First-principles data

formula, symmetry, case, lab value, functional, remark, result
ordered In0.5Al0.5Sb, Pna21, -, -, "r²SCAN, of the electrons alone, at long wavelengths", -, birefringence magnitude 0.077; real part of the refractive index 3.393
NaGaTe3, Pnma, "temperature: 600, bands: hse06, carriers: electrons, doping: 19", -, phonons at Γ and the response to a field (r²SCAN+rVV10), -, ε_static as supplied to AMSET 9.2; effective polar phonon energy 21 meV
Ti6In2N, I4/mmm, -, -, r2SCAN meta-GGA, -, E_f -0.6 eV atom⁻¹
MgSbSiF9, R3c, -, -, r²SCAN+rVV10, -, E_f -3.2 eV atom⁻¹
LaNbO4, P2/c, -, LaNbO4 (C2/c): bulk modulus = 111 GPa, r2SCAN meta-GGA, -, incompressibility 144 GPa
ordered Hg0.25Cd0.5Zn0.25Se, I-4, temperature: 300, -, r²SCAN+rVV10, -, "κ_L along the highest-κ direction at 300 K (r2SCAN, BTE) 1.44 W/m-K; κ_L (avg., isotopically pure, 300 K, r2SCAN-BTE) 1.33 W/m-K; r2SCAN+rVV10 four-phonon scattering fraction for heat-carrying modes at 300 K 31 %; phonon MFP at 50% of cumulative κ_L at 300 K from the Boltzmann transport equation with r2SCAN 31.4 nm; κ_L along a at 300 K (BTE, r2SCAN) 1.44 W/m-K; phonon thermal conductivity along b at 300 K from r²SCAN Boltzmann transport calculations 1.44 W/m-K"
Sc2CS, R-3m, -, -, r2SCAN meta-GGA, -, ρ 3.65 g/cc; energy above the lowest-energy combination of other phases -62 meV per atom; E_coh 6.21 eV atom⁻¹; N(E_F) 0.03 per eV per atom
Ti2InN MAX phase, -, -, -, GGA-PBEsol, -, shear modulus 92 GPa; elastic modulus 230 GPa
Fe3InO6, Ia-3, "temperature: 300, grain: 50", -, Boltzmann equation in r²SCAN+U, -, mean fractional linewidth ⟨Γ/ω⟩ at T = 300 K from the r2SCAN+U phonon Boltzmann equation 2.51 %; off-diagonal share of the phonon thermal conductivity at 300 K in an r2SCAN+U BTE calculation 16.07 %
Li2AgTaTe4, P-42m, -, -, r2SCAN meta-GGA, -, E_f -0.6 eV atom⁻¹
Pd7Ge, Fm-3m, -, -, r2SCAN meta-GGA, -, volume 15 Å³ per atom
Bi6TeO12, R-3, temperature: 300, -, "Boltzmann equation in PET-MAD, on a structure that the potential relaxed and DFT didn't", -, "direction-averaged lattice thermal conductivity at 300 K from the phonon BTE with a machine-learning interatomic potential 2.27 W/m-K; maximum directional lattice thermal conductivity κ_lat at T = 300 K (BTE with MLIP force constants) 3.37 W/m-K; MLIP-BTE phonon thermal conductivity at 300 K, minimised over all directions 1.72 W/m-K; ratio of largest to smallest principal lattice thermal conductivity at 300 K from the phonon Boltzmann equation with a machine-learnt potential 1.96; average lattice thermal conductivity without isotope scattering at 300 K from the Boltzmann transport equation with a machine-learned interatomic potential 2.27 W/m-K; mean ratio of phonon linewidth to phonon frequency at 300 K from the Boltzmann equation with MLIP force constants 3.43 %"
ScAlB2O6, C2/c, no spin, -, r²SCAN+U, -, volume 8 Å³ per atom
Zn10Ni3O16, C2/m, "(111) surface plane, without spin polarization", -, r2SCAN meta-GGA, -, E_surf 1.2 J/m^2
HgGa2GeAs4, I-42m, -, -, r²SCAN+rVV10, -, magnetic moment per atom 0.0 μB/atom
BeIrSbTe2, Pca21, -, -, r²SCAN+rVV10, -, incompressibility 100 GPa
ThOs2P2, Pnma, temperature: 300, -, Boltzmann equation in r²SCAN, -, "average κ_L (r2SCAN, 300 K) 9.9 W/m-K; κ_lat along the lowest-conductivity axis (T = 300 K, BTE, r²SCAN) 8.53 W/m-K; lattice thermal conductivity anisotropy ratio κ_max/κ_min at 300 K (BTE, r2SCAN) 1.42; average frequency-normalised phonon linewidth at 300 K (Boltzmann transport, r2SCAN) 0.66 %; coherence fraction κ_C/(κ_P + κ_C) at 300 K from r2SCAN BTE calculations 1.39 %"
SrGa2P2, P2/m, "temperature: 900, bands: hse06, carriers: holes, doping: 19", -, r²SCAN's bands fitted to HSE06's (with spin-orbit coupling), -, bandgap of the input band structure (HSE06 with SOC) 1.04 eV
ordered Mg0.5Zn0.5Se0.5S0.5, P3m1, -, -, HSE06 hybrid DFT, -, E_f -1.2 eV atom⁻¹
OsPtAl2, P4/mmm, (101) surface, -, r2SCAN meta-GGA, -, E_vac − E_F 4.8 eV
Tm15H4O15F11, P3m1, -, -, r2SCAN meta-GGA, -, shear modulus 65 GPa; elastic modulus 166 GPa
NaCaCu2H6, P4/mmm, -, -, r2SCAN meta-GGA, -, incompressibility 75 GPa
RaPrCuS3, Cmcm, -, -, HSE06 hybrid DFT, -, "maximum phonon frequency ω_max at Γ (HSE06, no NAC) 314 cm-1; HSE06 integrated intensity of the strongest infrared band 696 km/mol per formula unit; volume-normalized sum of all IR mode intensities calculated with HSE06 14.25 km/mol per Å³; relative contribution of the most intense peak to the total infrared intensity at the HSE06 level 32 %; HSE06 frequency of the most intense IR mode 166 cm-1"
Mg2CrTa2O8, P-1, -, -, Boltzmann equation in r²SCAN+U, -, off-diagonal share of the phonon thermal conductivity at 300 K in an r2SCAN+U BTE calculation 11.50 %; mean fractional linewidth ⟨Γ/ω⟩ at T = 300 K from the r2SCAN+U phonon Boltzmann equation 1.72 %
trigonal Bi2Ge2Te5, -, -, -, r2SCAN meta-GGA, -, "e-ph coupling parameter for 0.1 excess electrons per atom using the r²SCAN functional 1.21; Allen-Dynes logarithmic average frequency ω_ln for n-type doping of 0.1 carriers per atom, calculated with r2SCAN 5.6 meV; r2SCAN-based critical temperature for superconductivity in anisotropic theory under n-type doping of 0.1 electrons per atom 6.8 K; SC transition temperature (r2SCAN, electron-doped, 0.1 e⁻/atom) 6.6 K"
fluorite-type PtGa2, Fm-3m, -, -, r2SCAN meta-GGA, -, incompressibility 135 GPa
PdPtSe3, P2/c, -, -, r²SCAN+rVV10, -, E_f -0.2 eV atom⁻¹
Ag3In8Ga, P422, "wavelength: 633, thickness: 10", -, GGA-PBEsol, -, "volume-normalized absorption cross-section of a small spherical particle in water, averaged over λ = 400–700 nm 6.1 μm² per μm³; volume-normalized absorption cross-section of a small spherical particle in water, averaged over λ = 700–1350 nm 1.3 μm² per μm³; mean interband contribution to Im ε between 800 and 2500 nm 81.2"
LiInTi2O6, R32, -, -, r2SCAN meta-GGA, -, ρ 4.94 g/cc; E_coh 5.76 eV atom⁻¹
AuBS2, I-42d, (103) surface, -, r2SCAN meta-GGA, perhaps lowered by a distortion, E_surf 0.1 J/m^2
Fe7Ga5Al19, R-3, -, -, DD-r²SCANH with spin-orbit coupling, -, offset of the lowest direct gap above the band gap computed with DD-r²SCANH 0.26 eV
WSi2, Cccm, -, "WSi2 (C11b, I4/mmm): density = 9.9 g/cm³", r2SCAN meta-GGA, -, ρ 9.93 g/cc; E_coh 6.04 eV atom⁻¹; N(E_F) 0.032 per eV per atom